First-principles data

LDA gives (Gd, Sc)-codoped HfO2 in the antipolar Pbca structure (6.25% and 6.25% cation substitution, respectively, with compensating vacancies at 3.12% of O sites) (stress-free, one quasi-random Hf28Gd2Sc2O62 cell) (remark: not checked against measurements) an energy relative to the polar orthorhombic Pca2_1 phase of -3.8 meV per formula unit.
PBEsol gives HfO2 in the tetragonal P42/nmc structure with Sc replacing 6.25% of the cations and F replacing 3.12% of the anions (stress-free, one quasi-random Hf30Sc2O62F2 cell) (remark: the same calculation in r2SCAN+rVV10 missed its lab check) an energy relative to the polar orthorhombic Pca2_1 phase of 72.0 meV per formula unit.
HSE06 on r2SCAN+rVV10 geometries predicts that antipolar orthorhombic (Pbca) ZrO2 with Ce on 6.25% of the cation sites, with the dopants filling adjacent cation planes in turn, normal to the polar phase's c axis (stress-free, Zr30Ce2O64 cell) (remark: not checked against measurements) has an energy relative to the polar orthorhombic Pca2_1 phase of -4.4 meV per formula unit.
HSE06 on r2SCAN+rVV10 geometries predicts that P42/nmc tetragonal Hf0.5Zr0.5O2, Ca on 6.25% of cation sites, compensating O vacancies on 3.12% of O sites (stress-free, one quasi-random Hf15Zr15Ca2O62 cell) (remark: the same calculation in r2SCAN+rVV10 missed its lab check; the tetragonal cell is distorted, and is tetragonal only on average) has an energy relative to the polar orthorhombic Pca2_1 phase of -18.0 meV per formula unit.
r2SCAN+rVV10 predicts that antipolar orthorhombic (Pbca) ZrO2 with Sr on 6.25% of the cation sites and compensating vacancies on 3.12% of the O sites, with the dopants filling adjacent cation planes in turn, normal to the polar phase's c axis (stress-free, Zr30Sr2O62 cell) (remark: not checked against measurements) has an energy relative to the polar orthorhombic Pca2_1 phase of -6.0 meV per formula unit.
LDA predicts that defective monoclinic ZrO2 (P21/c) containing non-charge-compensated O vacancies, 3.12% of O sites (stress-free, Zr32O62 cell) (remark: not checked against measurements) has an energy relative to the polar orthorhombic Pca2_1 phase of -31.1 meV per formula unit.
r2SCAN+rVV10 predicts that Dy:HfO2 in the non-polar Pbcn phase, with Dy on 6.25% of cation sites and compensating V_O on 1.56% of O sites (stress-free, one quasi-random Hf30Dy2O63 cell) (remark: not checked against measurements) has an energy relative to the polar orthorhombic Pca2_1 phase of 89.5 meV per formula unit.
r2SCAN+rVV10 gives tetragonal (P42/nmc) ZrO2 with La on 6.25% of the cation sites, Ge on 3.12% of the cation sites and compensating vacancies on 1.56% of the O sites (stress-free, one quasi-random Zr29La2GeO63 cell) (remark: this method missed its lab check) an energy relative to the polar orthorhombic Pca2_1 phase of -36.1 meV per formula unit.
HSE06 on r2SCAN+rVV10 geometries gives m-Hf0.5Zr0.5O2 (space group P21/c) with substitutional Ga at 6.25% of cation sites and F at 3.12% of anion sites (stress-free, one quasi-random Hf15Zr15Ga2O62F2 cell) (remark: not checked against measurements) an energy relative to the polar orthorhombic Pca2_1 phase of -59.1 meV per formula unit.
HSE06 on r2SCAN+rVV10 geometries gives tetragonal (P42/nmc) Hf0.5Zr0.5O2 doped with Al on 6.25% of the cation sites, with compensating vacancies on 1.56% and uncompensated vacancies on 1.56% of the O sites (stress-free, one quasi-random Hf15Zr15Al2O62 cell) (remark: the same calculation in r2SCAN+rVV10 missed its lab check) an energy relative to the polar orthorhombic Pca2_1 phase of 24.2 meV per formula unit.
r2SCAN gives ZrO2:Gd,Ga (P21/c monoclinic), Gd on 6.25% and Ga on 6.25% of cation sites, compensating vacancies on 3.12% of O sites (stress-free, one quasi-random Zr28Gd2Ga2O62 cell) (remark: not checked against measurements) an energy relative to the polar orthorhombic Pca2_1 phase of -30.0 meV per formula unit.
r2SCAN+rVV10 predicts that non-polar orthorhombic (Pbcn) Hf0.5Zr0.5O2 with Sc on 6.25% of the cation sites, compensating vacancies on 1.56% of the O sites and uncompensated vacancies on 1.56% of the O sites (stress-free, one quasi-random Hf15Zr15Sc2O62 cell) (remark: not checked against measurements; a structure wasn't relaxed in its final electronic state; an electronic state is unsure) has an energy relative to the polar orthorhombic Pca2_1 phase of 117.2 meV per formula unit.